First-principles data

formula  method  remark  result
Rh2Si on Si(001), with segregated Sc  r2SCAN meta-GGA  -  interface energy E$_{int}$ -0.06 J/m2
Pa$\bar{3}$ CoS$_{2}$(100)/Cm InGa$_{3}$N$_{4}$(010) [wurtzite (11-20)] stack  r²SCAN+rVV10  this method failed a lab check: work of separation  work of separation (WoS) 1.63 J/m2
P6$_{3}$/mmc LiO(0001)/P6$_{3}$mc BeO(0001)A stack  r²SCAN+rVV10  -  work of separation (WoS) 1.58 J/m2; minimum distance across the interface d$_{min}$ 1.80 Å; interfacial dipole -1.45 eV
P6$_{3}$/mmc NiSb(10$\bar{1}$1)/I$\bar{4}$2d CuInTe$_{2}$(103) stack  r²SCAN+rVV10  this method failed a lab check: work of separation  work of separation (WoS) 1.56 J/m2
P6422 TaSi2(0001) on I222 Ag2BaSnSe4(010)  r²SCAN+rVV10  -  minimum distance across the interface d$_{min}$ 2.46 Å; interfacial dipole -0.50 eV
Ge$_{0.4375}$Si$_{0.5625}$/Si heterojunction grown on Si(110)  HSE06 + SOC  -  CBM of Si relative to Ge0.4375Si0.5625 -0.100 eV; VBM of Ge0.4375Si0.5625 relative to Si 0.471 eV; calculated band gap E$_{g}$ of Ge0.4375Si0.5625 0.752 eV; calculated band gap E$_{g}$ of Si 1.123 eV
Pm$\bar{3}$m ScRh$_{3}$(110)/P$\bar{3}$m1 Cs$_{2}$PtC$_{2}$(10$\bar{1}$0) stack  r²SCAN+rVV10  -  minimum distance across the interface d$_{min}$ 2.54 Å; interfacial dipole 3.15 eV
HfSiS/1L α-In$_{2}$Se$_{3}$ (octahedral In down) junction  r²SCAN+rVV10  -  unrelaxed W$_{sep}$ 0.328 J/m2; interface distance d 3.05 Å; contact work function 4.715 eV; ΔE$_{vac}$ on adding the sheet -0.793 eV
PtSeTe on MoSeTe  r²SCAN+rVV10  -  interlayer adhesion energy 15.60 meV/Å²; interlayer separation 3.896 Å; interfacial dipole 0.108 eV
I4/mmm Ba2ZrO4(001) on F-43m CdS(100)  r²SCAN+rVV10  -  work of separation (WoS) 0.92 J/m2; minimum distance across the interface d$_{min}$ 2.18 Å; interfacial dipole -2.01 eV
Mo0.5W0.5Te2 on PtSeS  r²SCAN+rVV10 with HSE06 band edges  -  CBM of Mo$_{0.5}$W$_{0.5}$Te$_{2}$ relative to PtSeS 0.821 eV
Ir3Ta on amorphous Al2O3  r2SCAN meta-GGA  a learned potential made the glass  Φ$_{m}$ of the separated electrode 4.666 eV; rigid work of separation 2.207 J/m2
Pm$\bar{3}$m HfIr$_{3}$(100)/P2$_{1}$/m Y$_{2}$S$_{3}$(10$\bar{1}$) stack  r²SCAN+rVV10  this method failed a lab check: work of separation  work of separation (WoS) 2.23 J/m2
Pm$\bar{3}$m CsAu(100)/I4/mmm Sr$_{3}$Ti$_{2}$O$_{7}$(001) stack  r²SCAN+rVV10  -  work of separation (WoS) 0.33 J/m2; minimum distance across the interface d$_{min}$ 3.13 Å; interfacial dipole 0.83 eV
I4/mmm ZrH2(101) on I41/amd YSi2(001)  r²SCAN+rVV10  -  work of separation (WoS) 1.99 J/m2; minimum distance across the interface d$_{min}$ 2.26 Å; work function difference (ZrH$_{2}$ minus YSi$_{2}$) -0.57 eV
I$\bar{4}$2d CuInS$_{2}$(103) deposited on I$\bar{4}$2d CuAlS$_{2}$(103)  r²SCAN+rVV10 with dielectric-dependent hybrid r²SCAN band edges  not checked against measurements  VBM of CuInS$_{2}$ relative to CuAlS$_{2}$ 0.53 eV; CBM of CuInS$_{2}$ relative to CuAlS$_{2}$ -1.75 eV